DFT results

PBEsol predicts that the (001) fcc cobalt surface (5.2 Å slab) has a surface energy per unit area of 2.99 J m-2. In experiments on Co (Fm-3m), the mean surface energy is 1.95 J/m² (solid at melting point).
WC gives the (11-20) surface of MgCdSSe in R3m (8.3 Å film) (remark: doubtful: it includes the strain energy of another functional's geometry) a surface energy per unit area of 0.49 J m-2.
LDA gives the (100) AgYTe2 surface in P-421m (6.9 Å slab) (remark: doubtful: it includes the strain energy of another functional's geometry) a surface energy per unit area of 0.58 J m-2.
LDA gives the (110) surface of fluorite-type CoSi2 in Fm-3m (5.6 Å film) (remark: doubtful: it includes the strain energy of another functional's geometry) a surface energy per unit area of 2.07 J m-2.
PBE predicts that the (11-20) surface of HgGeNAs in P3m1 (5.8 Å film) has a surface energy per unit area of 0.34 J m-2.
PBE gives the (110) sphalerite zinc telluride surface (6.6 Å slab) a surface energy per unit area of 0.27 J m-2. In experiments on it, the surface energy is 0.56 J/m² ((110) face, fracture energy, fracture experiments).
PBE gives the (001) marcasite iron ditelluride surface (3.9 Å slab) (remark: doubtful) a surface energy per unit area of 0.71 J m-2.
revPBE gives the (110) zinc-blende iron mononitride surface in F-43m (6.0 Å slab) (remark: doubtful) a surface energy per unit area of 1.29 J m-2.